Computed values

| Compound | Symmetry | Method | Remark | Result |
|---|---|---|---|---|
| tetragonal N3Ti4 | I4/mmm, No. 139 | GFN1-xTB (tight binding) | - | G_VRH 71.16 GPa; Young's modulus (Voigt–Reuss–Hill average) 192.1 GPa; C11 294.1 GPa; C12 174.6 GPa; C13 182.3 GPa; C33 251.7 GPa |
| rhombohedral Hg2SSe | R3m, No. 160 | B3LYP | doubtful: the run may have ended in a false, metastable or unconverged electronic or spin state | calculated band-gap energy 0.49 eV |